Ga4AlBN6 in R3, +2% uniaxial strain along [0001]; PBEsol; strain-induced change in total energy 4.592 meV per atom; σ (uniaxial, tension positive) 7.250 GPa
zinc-blende BP in F-43m, #216, -2% biaxial strain in the (110) plane; PBEsol; strain-induced change in total energy 13.88 meV per atom; mean biaxial stress (tension positive) -9.396 GPa
hexagonal-diamond Ge in P6_3/mmc, #194, -1.2% biaxial strain in the (11-20) plane; SevenNet-l3i5 (machine-learned potential); strain-induced change in total energy 2.146 meV per atom; mean biaxial stress (tension positive) -1.211 GPa
orthorhombic Al2Ga2SbAs3 in Pmm2, #25, +1.5% biaxial strain in the (001) plane; r2SCAN-L; strain-induced change in total energy 4.600 meV per atom; mean biaxial stress (tension positive) 1.569 GPa